Relaxed structures from a DFT study of these cases:
- a Si dangling bond (backed by three C) with Al in place of the Si near the interface of SiO2 on the polar faces of 4H-SiC
- a Si dangling bond (backed by three C) near the interface of SiO2 on the polar faces of 4H-SiC

They can include metastable forms and reference structures, such as a clean host or a free molecule. Learned potentials proposed many of the starting structures, and made any amorphous part.

A periodic cell (AlC91H7O63Si119, charge -2), relaxed in r2SCAN:
281
Lattice="11.0972 0 0 -0.4268 11.089 0 -0.8096 0.6209 25.9901" pbc="T T T"
C 4.064 4.639 0.493
C 4.937 1.64 0.641
C 3.175 7.635 0.623
C 7.968 1.051 0.735
C 0.981 5.304 0.729
C 6.166 6.866 0.692
C 8.282 9.034 0.693
C 10.856 0.115 0.753
C 1.896 2.389 0.751
C 10.017 3.062 0.77
C 7.034 3.897 0.777
C 9.188 6.072 0.813
C 0.187 8.295 0.802
C 5.31 9.82 0.779
C 2.32 10.57 0.76
Si 3.632 2.905 1.232
Si 2.767 5.858 1.179
Si 5.736 5.137 1.299
Si 4.887 8.088 1.339
Si 1.899 8.824 1.346
Si 7.041 10.326 1.283
Si 1.456 0.675 1.383
Si 6.598 2.18 1.353
Si 0.612 3.575 1.387
Si 8.742 4.321 1.387
Si -0.219 6.59 1.439
Si 7.856 7.33 1.352
Si 9.985 9.508 1.377
Si 4.042 11.049 1.363
Si 9.649 1.37 1.496
C 2.759 5.841 3.127
C 6.597 2.15 3.233
C 3.623 2.897 3.162
C 5.733 5.112 3.196
C 7.881 7.317 3.234
C 4.884 8.073 3.219
C 1.911 8.802 3.231
C 7.04 10.305 3.196
C 4.042 11.036 3.239
C 1.474 0.665 3.261
C 9.605 1.39 3.33
C 0.624 3.611 3.261
C 8.744 4.353 3.259
C -0.217 6.575 3.287
C 10.005 9.524 3.259
Si 5.316 3.381 3.84
Si 2.342 4.124 3.822
Si 4.453 6.341 3.819
Si 6.595 8.57 3.835
Si 6.18 0.423 3.859
Si 3.189 1.17 3.86
Si 0.213 1.894 3.908
Si 8.301 2.626 3.892
Si 10.454 4.843 3.892
Si 7.446 5.588 3.857
Si 1.503 7.066 3.853
Si 9.589 7.802 3.89
Si 3.612 9.305 3.867
Si 0.629 10.022 3.883
Si 8.728 10.753 3.896
C 5.316 3.364 5.744
C 2.35 4.109 5.737
C 7.449 5.582 5.749
C 4.46 6.327 5.73
C 6.597 8.547 5.741
C 6.175 0.401 5.756
C 3.189 1.155 5.763
C 0.208 1.882 5.793
C 8.304 2.62 5.775
C 10.449 4.837 5.774
C 1.499 7.059 5.751
C 9.59 7.793 5.775
C 3.613 9.285 5.762
C 0.626 10.012 5.778
C 8.732 10.74 5.782
Si 1.489 0.653 6.406
Si 9.586 1.383 6.389
Si 6.592 2.126 6.381
Si 3.618 2.876 6.387
Si 0.648 3.616 6.384
Si 8.734 4.351 6.379
Si 5.737 5.096 6.362
Si 2.768 5.83 6.387
Si -0.209 6.567 6.382
Si 7.872 7.313 6.37
Si 4.89 8.052 6.374
Si 1.913 8.786 6.399
Si 10.018 9.517 6.405
Si 7.022 10.265 6.398
Si 4.041 11.01 6.393
C 5.737 5.109 8.249
C 1.486 0.667 8.301
C 9.587 1.387 8.267
C 6.591 2.124 8.267
C 3.622 2.882 8.292
C 0.654 3.626 8.267
C 8.743 4.355 8.262
C 2.769 5.837 8.29
C -0.204 6.58 8.264
C 7.872 7.326 8.253
C 4.894 8.06 8.274
C 1.915 8.793 8.295
C 10.021 9.53 8.298
C 7.026 10.275 8.294
C 4.044 11.018 8.293
Si 7.003 3.856 8.843
Si 9.175 6.112 8.849
Si 7.883 0.915 8.921
Si 4.893 1.65 8.942
Si 1.918 2.399 8.931
Si 10.05 3.105 8.86
Si 4.046 4.605 8.925
Si 1.063 5.346 8.928
Si 6.172 6.829 8.9
Si 3.197 7.563 8.932
Si 0.209 8.297 8.927
Si 8.306 9.043 8.917
Si 5.318 9.782 8.926
Si 2.341 10.522 8.924
Si -0.655 11.262 8.922
C 10.063 3.1 10.723
C 7.001 3.854 10.697
C 9.176 6.125 10.704
C 7.89 0.928 10.838
C 1.92 2.413 10.841
C 4.057 4.608 10.828
C 1.066 5.346 10.846
C 6.178 6.833 10.801
C 3.204 7.572 10.841
C 0.204 8.299 10.827
C 8.307 9.049 10.817
C 5.321 9.79 10.832
C 2.338 10.534 10.812
C -0.658 11.275 10.819
C 4.894 1.656 10.871
Si 8.746 4.357 11.123
Si 1.482 0.68 11.425
Si 5.784 5.093 11.401
Si 7.89 7.304 11.413
Si 10.023 9.544 11.423
Si 9.601 1.429 11.465
Si 6.615 2.171 11.459
Si 3.615 2.902 11.502
Si 0.615 3.623 11.469
Si 2.787 5.842 11.482
Si -0.237 6.563 11.457
Si 4.911 8.066 11.472
Si 1.91 8.802 11.457
Si 7.03 10.283 11.453
Si 4.035 11.005 11.479
C 8.744 4.322 12.849
C 1.48 0.686 13.288
C 5.846 5.073 13.288
C 7.897 7.274 13.318
C 1.914 8.873 13.329
C 10.024 9.554 13.3
C 7.031 10.283 13.346
C 6.626 2.183 13.403
C 0.575 3.626 13.422
C 2.878 5.79 13.38
C -0.335 6.506 13.377
C 4.924 8.064 13.415
C 4.042 10.996 13.4
C 9.591 1.451 13.451
C 3.599 2.897 13.47
Si 7.652 5.431 13.818
Al 1.473 7.055 13.802
Si 8.358 2.868 13.904
Si 10.193 4.78 13.876
Si 4.59 6.297 13.917
Si 9.592 7.808 13.892
Si 0.631 10.053 13.906
Si 8.737 10.779 13.949
Si 6.18 0.437 13.959
Si 3.174 1.139 13.97
Si 0.232 1.881 14
Si 5.349 3.415 13.978
Si 2.275 4.171 14.031
Si 6.659 8.532 13.974
Si 3.576 9.255 14.025
C 8.722 4.382 15.175
O 9.524 7.96 15.531
O 6.047 0.443 15.58
O 2.96 1.028 15.611
O 5.452 3.648 15.628
O 4.86 6.225 15.556
O 6.969 8.581 15.62
O 0.664 10.215 15.565
O 8.726 10.534 15.592
O 0.425 1.665 15.676
O 1.996 4.42 15.664
O 3.371 9.055 15.672
Si 1.53 0.553 16.23
Si 8.464 9.025 16.153
H 8.699 4.423 16.261
Si 5.186 4.971 16.525
O 2.301 6.824 16.784
Si 2.36 5.203 17.029
Si 6.177 0.734 17.14
H 10.364 1.731 17.072
Si 3.026 8.278 17.052
O 7.405 1.764 17.345
O 3.856 4.75 17.43
O 4.842 1.449 17.737
O 6.278 5.284 17.675
O 8.7 8.979 17.732
O 4.445 8.111 17.814
O 5.99 10.372 17.845
O 1.217 11.501 17.839
O 9.985 1.538 17.944
O 2.035 9.075 18.062
O 1.486 4.723 18.311
Si 8.576 2.148 18.389
O 8.691 3.77 18.542
Si 5.497 9.035 18.623
O 8.894 6.488 18.714
Si 1.434 10.306 18.936
Si 8.329 7.994 18.95
O 6.712 8.054 19.044
Si 4.497 2.226 19.117
O 2.944 2.668 19.19
Si 5.852 5.037 19.258
O 5.446 3.481 19.393
Si 8.661 5.08 19.498
Si 1.861 3.787 19.603
O 0.008 9.995 19.625
H 4.81 5.933 19.744
O 8.141 1.44 19.78
O 4.785 9.553 19.964
O 0.501 3.076 20.129
O 7.188 5.215 20.159
O 2.445 10.639 20.182
O 4.863 1.179 20.283
O 8.981 8.592 20.292
O 9.763 4.895 20.658
Si 4.004 10.765 20.672
Si 10.054 9.682 20.816
O 2.437 4.683 20.852
Si 8.659 1.172 21.283
Si -0.525 3.629 21.274
O 9.236 10.987 21.312
O 9.536 2.478 21.696
O 1.05 6.709 21.744
O -0.244 9.02 22.055
O 7.333 0.953 22.203
Si 1.661 5.262 22.168
O 4.516 10.676 22.205
O 0.422 4.222 22.467
Si 0.198 7.644 22.761
Si 5.611 11.53 23.07
O 9.972 6.801 23.201
O 2.542 5.513 23.494
O 5.2 1.572 23.821
O 1.159 7.935 24.029
O 8.86 4.462 24.076
O 4.117 3.707 24.206
O 9.758 2.031 24.302
O 5.08 6.003 24.291
O 3.942 8.197 24.262
O 6.679 8.255 24.264
O 2.389 10.132 24.327
O 8.704 10.387 24.311
O 6.16 10.652 24.289
O 0.001 11.241 24.326
O 2.614 1.596 24.36
Si 9.599 5.881 24.478
Si 3.686 5.181 24.612
Si 4.068 2.216 24.76
Si 5.325 7.521 24.823
Si 2.45 8.579 24.776
Si 7.319 9.677 24.837
Si 1.499 11.331 24.915
Si 9.634 11.63 24.89
Si 8.8 3.13 25.044
O 7.441 2.162 25.311
O -0.08 5.685 25.278
O 8.548 6.764 25.348
H 1.004 3.022 25.646
H 6.26 4.502 25.673
H -0.642 8.869 25.696
H 4.468 10.456 25.678

A periodic cell (AlC91H7O63Si119), relaxed in HSE06:
281
Lattice="11.0972 0 0 -0.4268 11.089 0 -0.8096 0.6209 25.9901" pbc="T T T"
C 4.062 4.632 0.512
C 3.17 7.623 0.638
C 7.968 1.045 0.747
C 4.939 1.632 0.662
C 0.974 5.298 0.737
C 6.158 6.861 0.715
C 8.275 9.031 0.711
C 10.855 0.112 0.781
C 1.891 2.379 0.777
C 10.019 3.049 0.806
C 7.037 3.889 0.792
C 9.189 6.066 0.819
C 0.186 8.288 0.82
C 5.31 9.816 0.795
C 2.322 10.559 0.776
Si 3.632 2.896 1.247
Si 2.756 5.85 1.184
Si 5.739 5.127 1.304
Si 4.879 8.085 1.344
Si 7.039 10.325 1.288
Si 1.464 0.66 1.397
Si 6.602 2.174 1.365
Si 0.612 3.577 1.402
Si 8.742 4.318 1.405
Si 7.857 7.321 1.359
Si 1.899 8.817 1.359
Si 9.985 9.498 1.39
Si 4.039 11.041 1.376
Si 9.638 1.363 1.515
Si -0.221 6.583 1.451
C 2.757 5.841 3.135
C 6.601 2.15 3.249
C 3.628 2.897 3.172
C 5.734 5.11 3.204
C 7.883 7.318 3.242
C 4.884 8.071 3.227
C 1.912 8.803 3.245
C 7.041 10.311 3.204
C 1.475 0.666 3.274
C 9.609 1.386 3.347
C 0.626 3.607 3.277
C 8.743 4.356 3.275
C -0.214 6.57 3.302
C 10.006 9.519 3.27
C 4.042 11.034 3.253
Si 2.349 4.125 3.832
Si 4.455 6.34 3.832
Si 6.599 8.569 3.845
Si 6.178 0.427 3.872
Si 3.192 1.177 3.866
Si 0.218 1.894 3.934
Si 8.306 2.632 3.901
Si 5.317 3.386 3.852
Si 10.453 4.843 3.904
Si 7.444 5.593 3.862
Si 1.505 7.07 3.863
Si 9.588 7.802 3.899
Si 3.613 9.305 3.876
Si 0.625 10.023 3.892
Si 8.734 10.748 3.911
C 5.322 3.379 5.749
C 2.354 4.125 5.741
C 4.462 6.342 5.735
C 6.599 8.563 5.744
C 6.18 0.415 5.761
C 3.193 1.171 5.766
C 0.211 1.897 5.805
C 8.307 2.631 5.779
C 10.453 4.849 5.781
C 7.452 5.595 5.752
C 1.503 7.072 5.757
C 9.595 7.805 5.78
C 3.616 9.302 5.768
C 0.631 10.027 5.784
C 8.735 10.752 5.789
Si 1.492 0.667 6.411
Si 9.589 1.393 6.394
Si 6.596 2.136 6.382
Si 3.623 2.891 6.391
Si 0.651 3.629 6.39
Si 8.738 4.361 6.381
Si 5.739 5.11 6.365
Si 2.772 5.843 6.392
Si -0.205 6.577 6.383
Si 7.875 7.325 6.372
Si 4.894 8.065 6.378
Si 1.917 8.796 6.4
Si 10.021 9.528 6.411
Si 7.025 10.276 6.403
Si 4.046 11.025 6.396
C 5.74 5.112 8.245
C 7.875 7.332 8.247
C 1.49 0.67 8.298
C 9.589 1.39 8.263
C 6.594 2.127 8.261
C 3.625 2.885 8.285
C 0.658 3.631 8.267
C 8.745 4.36 8.258
C 2.771 5.841 8.29
C -0.198 6.582 8.26
C 4.898 8.063 8.272
C 1.918 8.796 8.291
C 10.025 9.533 8.295
C 7.027 10.28 8.292
C 4.046 11.021 8.289
Si 7.005 3.858 8.838
Si 9.178 6.117 8.841
Si 7.886 0.919 8.921
Si 4.896 1.653 8.939
Si 1.923 2.401 8.928
Si 10.053 3.105 8.854
Si 4.049 4.606 8.918
Si 1.066 5.349 8.928
Si 6.177 6.831 8.895
Si 3.2 7.566 8.928
Si 0.211 8.298 8.921
Si 8.309 9.046 8.912
Si 5.321 9.785 8.924
Si 2.343 10.523 8.921
Si -0.652 11.265 8.916
C 10.067 3.092 10.711
C 7.001 3.848 10.684
C 9.18 6.122 10.692
C 7.89 0.925 10.829
C 1.922 2.41 10.83
C 4.061 4.601 10.817
C 1.069 5.345 10.842
C 6.179 6.83 10.789
C 3.205 7.568 10.834
C 0.208 8.291 10.817
C 8.307 9.045 10.804
C 5.323 9.787 10.823
C 2.341 10.527 10.806
C -0.657 11.272 10.806
C 4.896 1.652 10.861
Si 8.748 4.351 11.099
Si 1.483 0.678 11.412
Si 5.791 5.089 11.388
Si -0.244 6.557 11.442
Si 7.894 7.3 11.4
Si 1.913 8.807 11.441
Si 10.024 9.541 11.409
Si 7.032 10.282 11.441
Si 9.599 1.426 11.458
Si 6.618 2.169 11.453
Si 3.618 2.896 11.497
Si 0.616 3.618 11.46
Si 2.798 5.832 11.463
Si 4.915 8.065 11.463
Si 4.038 11.005 11.474
C 8.751 4.324 12.82
C 1.481 0.688 13.267
C 5.852 5.074 13.265
C 7.902 7.272 13.295
C 1.912 8.864 13.319
C 10.025 9.554 13.276
C 7.031 10.285 13.327
C 9.592 1.451 13.431
C 6.63 2.185 13.387
C 0.575 3.623 13.401
C 2.883 5.794 13.36
C -0.32 6.508 13.372
C 4.929 8.068 13.394
C 4.044 10.998 13.387
C 3.599 2.901 13.453
Si 7.657 5.429 13.793
Al 1.486 7.049 13.802
Si 8.362 2.874 13.876
Si 10.196 4.774 13.856
Si 4.604 6.3 13.901
Si 9.593 7.813 13.871
Si 0.627 10.059 13.885
Si 8.738 10.775 13.933
Si 6.183 0.441 13.955
Si 3.172 1.141 13.958
Si 0.233 1.878 13.991
Si 5.352 3.421 13.966
Si 2.272 4.17 14.014
Si 6.667 8.533 13.957
Si 3.583 9.255 14.014
C 8.723 4.386 15.138
O 4.879 6.232 15.527
O 9.531 7.958 15.503
O 0.664 10.216 15.533
O 6.058 0.459 15.568
O 2.95 1.025 15.588
O 5.452 3.664 15.602
O 1.971 4.444 15.63
O 6.981 8.575 15.589
O 3.364 9.057 15.647
O 8.73 10.522 15.566
O 0.426 1.662 15.654
Si 8.469 9.016 16.135
Si 1.525 0.547 16.215
H 8.702 4.426 16.223
Si 5.184 4.98 16.508
O 2.284 6.839 16.694
Si 2.346 5.223 16.998
Si 3.012 8.285 17.032
Si 6.173 0.737 17.135
H 10.363 1.763 17.074
O 7.407 1.75 17.35
O 3.841 4.774 17.384
O 4.84 1.46 17.718
O 6.265 5.281 17.662
O 8.698 8.957 17.708
O 4.419 8.123 17.806
O 5.964 10.368 17.822
O 1.209 11.48 17.817
O 9.984 1.554 17.936
O 2.003 9.059 18.034
O 1.489 4.759 18.29
Si 8.574 2.153 18.388
O 8.678 3.775 18.526
Si 5.484 9.037 18.613
O 8.883 6.484 18.718
Si 8.317 7.989 18.938
Si 1.422 10.29 18.923
O 6.702 8.057 19.016
Si 4.479 2.234 19.096
O 2.93 2.688 19.152
Si 5.837 5.038 19.246
O 5.423 3.488 19.378
Si 8.643 5.074 19.495
Si 1.858 3.809 19.577
O 0.006 9.987 19.628
H 4.794 5.94 19.723
O 8.156 1.451 19.784
O 4.795 9.56 19.962
O 0.499 3.104 20.1
O 7.17 5.211 20.148
O 2.446 10.617 20.156
O 4.831 1.184 20.261
O 8.965 8.598 20.273
O 9.734 4.875 20.662
Si 3.998 10.768 20.652
O 2.437 4.693 20.834
Si 10.044 9.671 20.808
Si 8.671 1.168 21.28
Si -0.523 3.625 21.257
O 9.231 10.972 21.317
O 9.568 2.456 21.706
O 1.058 6.705 21.758
O -0.268 8.996 22.053
O 7.344 0.958 22.206
Si 1.665 5.253 22.154
O 4.512 10.699 22.189
O 0.427 4.216 22.449
Si 0.193 7.633 22.761
Si 5.618 11.53 23.053
O 9.981 6.78 23.226
O 2.545 5.487 23.492
O 5.219 1.56 23.846
O 1.149 7.931 24.04
O 8.841 4.457 24.131
O 4.125 3.697 24.244
O 9.759 2.029 24.335
O 5.076 5.994 24.325
O 3.935 8.184 24.287
O 6.679 8.243 24.308
O 6.163 10.639 24.273
O 2.626 1.585 24.39
O 2.387 10.121 24.355
O 8.71 10.38 24.36
O 0.002 11.245 24.357
Si 9.599 5.872 24.498
Si 3.681 5.172 24.612
Si 4.082 2.202 24.768
Si 5.318 7.514 24.839
Si 2.441 8.566 24.779
Si 7.312 9.676 24.846
Si 1.501 11.324 24.926
Si 9.634 11.628 24.909
Si 8.803 3.118 25.073
O -0.089 5.668 25.315
O 7.453 2.139 25.361
O 8.562 6.759 25.378
H 0.999 3.008 25.673
H 6.259 4.497 25.688
H -0.642 8.863 25.716
H 4.473 10.449 25.692

A periodic cell (AlC91H7O63Si119, charge -1, net moment 1 μB), relaxed in HSE06:
281
Lattice="11.0972 0 0 -0.4268 11.089 0 -0.8096 0.6209 25.9901" pbc="T T T"
C 4.058 4.635 0.511
C 3.166 7.625 0.636
C 7.965 1.048 0.743
C 4.936 1.634 0.658
C 0.97 5.3 0.734
C 6.154 6.863 0.712
C 8.272 9.033 0.71
C 10.851 0.114 0.779
C 1.887 2.381 0.773
C 10.015 3.052 0.803
C 7.033 3.891 0.788
C 9.184 6.069 0.814
C 0.182 8.29 0.815
C 5.306 9.818 0.79
C 2.318 10.562 0.772
Si 3.628 2.898 1.246
Si 2.751 5.852 1.185
Si 5.736 5.129 1.305
Si 4.875 8.087 1.343
Si 7.034 10.328 1.286
Si 1.46 0.662 1.396
Si 6.598 2.177 1.364
Si 0.608 3.579 1.401
Si 8.738 4.321 1.403
Si -0.226 6.585 1.449
Si 7.853 7.323 1.359
Si 1.894 8.819 1.358
Si 9.981 9.5 1.39
Si 4.036 11.043 1.375
Si 9.634 1.366 1.513
C 2.752 5.843 3.131
C 6.596 2.151 3.244
C 3.622 2.898 3.168
C 5.728 5.112 3.2
C 7.877 7.32 3.238
C 4.878 8.073 3.222
C 1.906 8.805 3.24
C 7.036 10.313 3.198
C 4.037 11.036 3.248
C 1.47 0.668 3.27
C 9.604 1.388 3.342
C 0.621 3.609 3.272
C 8.737 4.357 3.27
C -0.22 6.572 3.297
C 10 9.521 3.266
Si 2.344 4.126 3.832
Si 4.449 6.341 3.833
Si 6.593 8.572 3.844
Si 6.173 0.429 3.871
Si 3.187 1.178 3.866
Si 0.213 1.896 3.933
Si 8.3 2.633 3.9
Si 5.311 3.387 3.852
Si 10.447 4.844 3.903
Si 7.439 5.595 3.862
Si 1.499 7.072 3.862
Si 9.583 7.804 3.899
Si 3.607 9.307 3.876
Si 0.62 10.025 3.891
Si 8.728 10.75 3.91
C 5.315 3.38 5.744
C 2.347 4.126 5.736
C 7.445 5.596 5.746
C 4.455 6.343 5.729
C 6.592 8.565 5.737
C 6.173 0.416 5.756
C 3.187 1.172 5.761
C 0.204 1.898 5.799
C 8.3 2.631 5.773
C 10.446 4.85 5.774
C 1.496 7.073 5.75
C 9.587 7.807 5.774
C 3.609 9.303 5.763
C 0.624 10.029 5.779
C 8.727 10.753 5.784
Si 1.484 0.668 6.412
Si 9.582 1.395 6.394
Si 6.588 2.137 6.383
Si 3.615 2.892 6.393
Si 0.644 3.63 6.391
Si 8.731 4.362 6.38
Si 5.732 5.112 6.366
Si 2.765 5.844 6.394
Si -0.212 6.579 6.383
Si 7.867 7.328 6.37
Si 4.886 8.066 6.38
Si 1.91 8.797 6.402
Si 10.014 9.53 6.411
Si 7.018 10.277 6.404
Si 4.04 11.026 6.397
C 8.736 4.358 8.247
C 5.731 5.113 8.238
C 7.865 7.335 8.237
C 1.482 0.672 8.291
C 9.581 1.391 8.259
C 6.585 2.127 8.257
C 3.617 2.885 8.28
C 0.65 3.632 8.26
C 2.763 5.843 8.282
C -0.207 6.583 8.251
C 4.888 8.064 8.266
C 1.91 8.798 8.283
C 10.016 9.535 8.287
C 7.018 10.28 8.288
C 4.039 11.022 8.283
Si 6.996 3.86 8.837
Si 9.166 6.117 8.834
Si 7.878 0.919 8.921
Si 4.886 1.653 8.943
Si 1.914 2.403 8.931
Si 10.046 3.107 8.855
Si 4.039 4.607 8.922
Si 1.057 5.35 8.931
Si 6.167 6.832 8.895
Si 3.19 7.566 8.933
Si 0.203 8.3 8.922
Si 8.301 9.046 8.912
Si 5.311 9.784 8.927
Si 2.335 10.525 8.924
Si -0.66 11.266 8.917
C 10.059 3.094 10.707
C 6.989 3.848 10.679
C 9.166 6.122 10.67
C 7.883 0.924 10.824
C 1.912 2.412 10.827
C 4.046 4.606 10.809
C 1.057 5.346 10.83
C 6.168 6.831 10.783
C 3.196 7.568 10.827
C 0.199 8.295 10.804
C 8.299 9.045 10.799
C 5.313 9.785 10.822
C 2.332 10.529 10.795
C -0.664 11.274 10.801
C 4.887 1.651 10.859
Si 8.738 4.358 11.093
Si 1.479 0.676 11.412
Si 6.61 2.167 11.45
Si 5.774 5.09 11.387
Si -0.249 6.563 11.445
Si 7.886 7.296 11.395
Si 10.02 9.539 11.408
Si 7.023 10.28 11.441
Si 9.593 1.428 11.457
Si 3.609 2.903 11.496
Si 0.61 3.628 11.463
Si 2.772 5.845 11.488
Si 4.899 8.06 11.468
Si 1.902 8.797 11.457
Si 4.024 11 11.478
C 8.739 4.324 12.812
C 1.473 0.691 13.266
C 5.838 5.075 13.263
C 2.858 5.803 13.348
C -0.35 6.51 13.311
C 7.885 7.274 13.287
C 1.904 8.868 13.294
C 10.02 9.555 13.272
C 7.024 10.282 13.324
C 9.587 1.453 13.427
C 6.626 2.179 13.378
C 3.594 2.902 13.448
C 0.57 3.633 13.407
C 4.915 8.058 13.398
C 4.037 10.991 13.393
Si 10.19 4.799 13.84
Si 7.645 5.431 13.783
Si 8.357 2.879 13.869
Si 4.565 6.286 13.903
Si 9.59 7.801 13.851
Si 0.633 10.046 13.882
Si 8.736 10.773 13.924
Si 6.175 0.436 13.952
Si 3.167 1.143 13.951
Si 0.23 1.886 13.987
Si 5.349 3.415 13.952
Si 2.273 4.194 14.02
Al 1.431 7.064 14.008
Si 6.651 8.527 13.953
Si 3.553 9.233 14.016
C 8.716 4.396 15.126
O 4.834 6.185 15.538
O 9.509 7.946 15.484
O 0.659 10.226 15.532
O 6.068 0.456 15.572
O 2.954 1.03 15.584
O 5.485 3.634 15.59
O 6.968 8.579 15.589
O 8.724 10.523 15.559
O 0.423 1.669 15.653
O 2.031 4.419 15.655
O 3.363 9.008 15.656
Si 8.466 9.012 16.115
Si 1.527 0.554 16.205
H 8.695 4.439 16.211
Si 5.188 4.935 16.504
Si 2.392 5.159 17.049
O 2.39 6.775 16.975
Si 6.197 0.75 17.133
H 10.386 1.756 17.068
Si 3.044 8.261 17.065
O 7.428 1.772 17.34
O 3.882 4.648 17.416
O 6.28 5.268 17.647
O 4.867 1.471 17.731
O 8.718 8.962 17.69
O 4.479 8.169 17.807
O 1.218 11.502 17.812
O 10.006 1.558 17.934
O 6.017 10.403 17.855
O 2.051 9.091 18.047
O 1.507 4.636 18.307
Si 8.597 2.161 18.378
O 8.704 3.781 18.519
Si 5.534 9.061 18.624
O 8.922 6.491 18.714
Si 8.357 7.998 18.923
Si 1.461 10.319 18.915
O 6.746 8.073 19.032
Si 4.53 2.227 19.123
Si 5.86 5.04 19.232
O 2.972 2.629 19.251
O 5.461 3.49 19.412
Si 8.671 5.082 19.483
Si 1.877 3.745 19.618
O 0.053 10.021 19.647
H 4.818 5.944 19.708
O 8.177 1.462 19.779
O 4.844 9.557 19.987
O 7.197 5.228 20.131
O 2.491 10.654 20.148
O 0.518 3.046 20.159
O 4.928 1.172 20.271
O 9.017 8.607 20.256
O 9.761 4.867 20.652
Si 4.039 10.771 20.654
Si 10.076 9.69 20.802
O 2.433 4.672 20.86
Si 8.677 1.171 21.275
Si -0.52 3.614 21.274
O 9.245 10.98 21.316
O 9.552 2.464 21.728
O 1.058 6.703 21.762
O -0.254 9.008 22.059
O 7.35 0.949 22.203
Si 1.658 5.249 22.164
O 4.512 10.697 22.207
O 0.414 4.223 22.473
Si 0.194 7.638 22.759
Si 5.622 11.534 23.054
O 9.977 6.79 23.224
O 2.536 5.493 23.504
O 5.225 1.571 23.843
O 1.145 7.929 24.043
O 8.837 4.462 24.129
O 4.12 3.701 24.242
O 9.759 2.034 24.338
O 5.072 5.998 24.323
O 3.931 8.187 24.286
O 6.672 8.25 24.304
O 6.165 10.651 24.282
O 2.629 1.584 24.384
O 2.381 10.12 24.353
O 8.71 10.382 24.359
O 0 11.252 24.354
Si 9.596 5.877 24.493
Si 3.677 5.175 24.615
Si 4.083 2.204 24.765
Si 5.314 7.518 24.838
Si 2.436 8.566 24.779
Si 7.31 9.68 24.846
Si 1.499 11.326 24.924
Si 9.632 11.631 24.909
Si 8.8 3.123 25.072
O -0.094 5.672 25.312
O 7.45 2.145 25.357
O 8.556 6.763 25.372
H 0.995 3.01 25.669
H 6.254 4.499 25.685
H -0.646 8.866 25.711
H 4.468 10.451 25.688
